1. amorphous Ga-Zn oxide (Ga:Zn = 1:2), Ga atom (bonded to 4 O; 3.83 Å from the defect) at an O vacancy with one H 3.8 Å away (charge -1; as H on metal; the missing O was bonded to 2 Ga and 1 Zn; the metals nearest to the vacant site are Zn at 1.7 Å, Ga at 1.8 Å, Zn at 2.1 Å, Zn at 2.4 Å and Zn at 2.8 Å): r2SCAN meta-GGA (remark: such values missed their lab check; a learned potential made the glass; metals trap two of the electrons, and in HSE06 such forms are almost never as stable as charge +1) NQCC C_Q for Ga-71 -7.0 MHz, η (EFG) 0.09
2. a-In-Ga-O (cation ratio In:Ga = 1:5), Ga atom (bonded to 4 O; 3.22 Å from the defect) at interstitial H (charge +1; as a hydroxyl; nearest metals Ga at 2.3 Å, Ga at 2.5 Å, Ga at 2.6 Å, Ga at 3.0 Å and Ga at 3.2 Å): r2SCAN meta-GGA (remark: such values missed their lab check; a learned potential made the glass) NQCC C_Q for Ga-71 -19.7 MHz, η (EFG) 0.42
3. a-In-Ga-O (cation ratio In:Ga = 2:1), Ga atom (with a share of the trapped electrons; neighbours O at 1.90, 1.92 and 1.92 Å; nearest metal Ga at 2.60 Å; 2.77 Å from the defect) at an O vacancy holding one H (charge -1; as H on metal; the missing O was bonded to 1 In and 2 Ga; nearest metals Ga at 1.8 Å, Ga at 2.0 Å, In at 2.4 Å, Ga at 2.8 Å and In at 3.1 Å): LAK on r2SCAN geometries (remark: such values missed their lab check; a learned potential made the glass; it may ionize in a larger cell; metals trap two of the electrons, and in HSE06 such forms are almost never as stable as charge +1; the sign means little, as η is near 1) NQCC C_Q for Ga-71 -17.2 MHz, η (EFG) 0.94
4. amorphous Ga-Zn oxide (Ga:Zn = 5:1), Ga atom (neighbours O at 1.83, 1.87, 1.97, 1.99 and 2.03 Å; nearest metal Ga at 2.92 Å; 2.38 Å from the defect) at interstitial H (charge +1; as a hydroxyl; nearest metals Ga at 2.3 Å, Ga at 2.4 Å, Ga at 2.5 Å, Ga at 2.6 Å and Ga at 3.4 Å): LAK on r2SCAN geometries (remark: such values missed their lab check; a learned potential made the glass; includes a lasting rearrangement of the glass) NQCC C_Q for Ga-71 -19.6 MHz, η (EFG) 0.73
5. amorphous In-Ga-Zn oxide (In:Ga:Zn = 1:4:1), Ga atom (bonded to 4 O; 3.60 Å from the defect) at an O vacancy (charge +2; the missing O was bonded to 3 Ga; nearest metals Ga at 1.7 Å, Ga at 2.3 Å, Ga at 2.3 Å, Ga at 3.4 Å and Ga at 3.6 Å): LAK on r2SCAN geometries (remark: such values missed their lab check; a learned potential made the glass) NQCC C_Q for Ga-71 29.7 MHz
6. non-crystalline In–Ga–Zn oxide with [In]:[Ga]:[Zn] = 5:1:6, Ga atom (bonded to 4 O; 2.47 Å from the defect) at an O vacancy holding two H (charge +2; as one H on metal and a hydroxyl; the missing O was bonded to 4 Zn; nearest metals Zn at 1.9 Å, Zn at 1.9 Å, Zn at 2.0 Å, Zn at 2.0 Å and Ga at 3.6 Å): r2SCAN meta-GGA (remark: such values missed their lab check; a learned potential made the glass) NQCC C_Q for Ga-71 -11.8 MHz, η (EFG) 0.60
7. Ga2O3 in the amorphous state, Ga atom (bonded to 4 O; 3.96 Å from the defect) at an O vacancy (charge +2; the missing O was bonded to 3 Ga; nearest metals Ga at 2.2 Å, Ga at 2.5 Å, Ga at 2.5 Å, Ga at 3.0 Å and Ga at 3.6 Å): HSE06 on r2SCAN geometries (remark: such values missed their lab check; a learned potential made the glass; the sign means little, as η is near 1) NQCC C_Q for Ga-71 19.4 MHz
8. amorphous In-Ga-Zn oxide (In:Ga:Zn = 1:1:2), Ga atom (bonded to 4 O at 1.81 to 1.86 Å), defect-free, quenched sample 8: r2SCAN meta-GGA (remark: such values missed their lab check; a learned potential made the glass) NQCC C_Q for Ga-71 9.6 MHz, η (EFG) 0.59
9. a-In-Ga-O (cation ratio In:Ga = 1:2), Ga atom (bonded to 4 O; 3.96 Å from the defect) at an O vacancy (charge +2; the missing O was bonded to 1 In and 2 Ga; nearest metals In at 2.4 Å, Ga at 2.5 Å, Ga at 2.6 Å, Ga at 2.8 Å and Ga at 3.2 Å): HSE06 on r2SCAN geometries (remark: such values missed their lab check; a learned potential made the glass; includes a lasting rearrangement of the glass) NQCC C_Q for Ga-71 18.7 MHz
10. a-In-Ga-O (cation ratio In:Ga = 1:1), Ga atom (bonded to 5 O; 3.78 Å from the defect) at interstitial H (charge -1; as a hydroxyl; nearest metals Ga at 2.4 Å, In at 2.7 Å, In at 2.8 Å, Ga at 3.0 Å and Ga at 3.1 Å): HSE06 on r2SCAN geometries (remark: such values missed their lab check; a learned potential made the glass; it may ionize in a larger cell; metals trap two of the electrons, and in HSE06 such forms are almost never as stable as charge +1) NQCC C_Q for Ga-71 -12.0 MHz
11. amorphous Ga-Zn oxide (Ga:Zn = 2:1), Ga atom (bonded to 4 O at 1.78 to 1.88 Å), defect-free, quenched sample 4: HSE06 on r2SCAN geometries (remark: such values missed their lab check; a learned potential made the glass) NQCC C_Q for Ga-71 30.1 MHz
12. amorphous In-Ga-Zn oxide (In:Ga:Zn = 3:2:1), Ga atom (bonded to 4 O; 2.76 Å from the defect) at an O vacancy holding two H (charge +2; as one H on metal and a hydroxyl; the missing O was bonded to 2 In and 1 Ga; nearest metals In at 2.0 Å, In at 2.1 Å, Ga at 2.8 Å, Ga at 3.0 Å and Ga at 3.4 Å): LAK on r2SCAN geometries (remark: such values missed their lab check; a learned potential made the glass) NQCC C_Q for Ga-71 12.5 MHz
13. non-crystalline In–Ga–Zn oxide with [In]:[Ga]:[Zn] = 2:1:1, Ga atom (bonded to 4 O; 3.46 Å from the defect) at an O vacancy (charge +2; the missing O was bonded to 3 In and 1 Zn; nearest metals In at 2.2 Å, In at 2.4 Å, In at 2.4 Å, Zn at 2.9 Å and Ga at 3.5 Å): r2SCAN meta-GGA (remark: such values missed their lab check; a learned potential made the glass; includes a lasting rearrangement of the glass) NQCC C_Q for Ga-71 18.4 MHz, η (EFG) 0.54
14. amorphous InGaZnO4, Ga atom (bonded to 4 O; 3.87 Å from the defect) at an O vacancy with one H 2.1 Å away (charge -1; as H on metal; the missing O was bonded to 1 Ga and 2 Zn; the metals nearest to the vacant site are Zn at 1.4 Å, Ga at 1.6 Å, Zn at 2.8 Å, Zn at 3.4 Å and Zn at 3.6 Å): HSE06 on r2SCAN geometries (remark: such values missed their lab check; a learned potential made the glass; metals trap two of the electrons, and in HSE06 such forms are almost never as stable as charge +1) NQCC C_Q for Ga-71 -12.8 MHz
15. non-crystalline In–Ga–Zn oxide with [In]:[Ga]:[Zn] = 1:2:1, Ga atom (bonded to 5 O at 1.82 to 2.28 Å), pristine, quenched model 6: HSE06 on r2SCAN geometries (remark: such values missed their lab check; a learned potential made the glass; the sign means little, as η is near 1) NQCC C_Q for Ga-71 26.8 MHz
16. non-crystalline In–Ga–Zn oxide with [In]:[Ga]:[Zn] = 1:3:6, Ga atom (bonded to 4 O; to 5 O without the defect; 3.38 Å from the defect) at an O vacancy (charge +2; the missing O was bonded to 1 Ga and 2 Zn; nearest metals Zn at 2.3 Å, Zn at 2.4 Å, Zn at 2.9 Å, Ga at 3.0 Å and Ga at 3.1 Å): r2SCAN meta-GGA (remark: such values missed their lab check; a learned potential made the glass; includes a lasting rearrangement of the glass; the sign means little, as η is near 1) NQCC C_Q for Ga-71 -21.9 MHz, η (EFG) 0.93
17. non-crystalline In–Ga–Zn oxide with [In]:[Ga]:[Zn] = 3:1:1, Ga atom (bonded to 5 O; 3.99 Å from the defect) at interstitial H (charge +1; as a hydroxyl; nearest metals In at 2.4 Å, Zn at 2.5 Å, Zn at 2.6 Å, In at 2.6 Å and In at 2.6 Å): r2SCAN meta-GGA (remark: such values missed their lab check; a learned potential made the glass) NQCC C_Q for Ga-71 10.2 MHz, η (EFG) 0.32
18. non-crystalline In–Ga–Zn oxide with [In]:[Ga]:[Zn] = 1:3:2, Ga atom (bonded to 4 O; 3.17 Å from the defect) at interstitial H (charge +1; as a hydroxyl; nearest metals Ga at 2.4 Å, In at 2.6 Å, Ga at 2.7 Å, Zn at 2.9 Å and Ga at 3.2 Å): HSE06 on r2SCAN geometries (remark: such values missed their lab check; a learned potential made the glass; the sign means little, as η is near 1) NQCC C_Q for Ga-71 -15.4 MHz
19. a-In-Ga-O (cation ratio In:Ga = 3:1), Ga atom (bonded to 4 O; 3.10 Å from the defect) at interstitial H (charge +1; as a hydroxyl; nearest metals Ga at 2.2 Å, In at 2.6 Å, In at 3.0 Å, Ga at 3.1 Å and In at 3.2 Å): HSE06 on r2SCAN geometries (remark: such values missed their lab check; a learned potential made the glass; the sign means little, as η is near 1) NQCC C_Q for Ga-71 21.2 MHz
20. non-crystalline In–Ga–Zn oxide with [In]:[Ga]:[Zn] = 2:1:2, Ga atom (bonded to 5 O; 3.34 Å from the defect) at interstitial H (charge -1; as H on metal; nearest metals Zn at 1.6 Å, Ga at 1.8 Å, In at 2.8 Å, In at 3.1 Å and In at 3.3 Å): LAK on r2SCAN geometries (remark: such values missed their lab check; a learned potential made the glass; usually not the lowest form at this charge) NQCC C_Q for Ga-71 -16.5 MHz
21. non-crystalline In–Ga–Zn oxide with [In]:[Ga]:[Zn] = 2:3:1, Ga atom (bonded to 5 O; 3.44 Å from the defect) at an O vacancy with one H 2.0 Å away (charge -1; as H on metal; the missing O was bonded to 1 In and 2 Ga; the metals nearest to the vacant site are In at 1.5 Å, Ga at 2.0 Å, Ga at 2.6 Å, Zn at 3.3 Å and Ga at 3.4 Å): HSE06 on r2SCAN geometries (remark: such values missed their lab check; a learned potential made the glass; it may ionize in a larger cell; metals trap two of the electrons, and in HSE06 such forms are almost never as stable as charge +1) NQCC C_Q for Ga-71 -21.8 MHz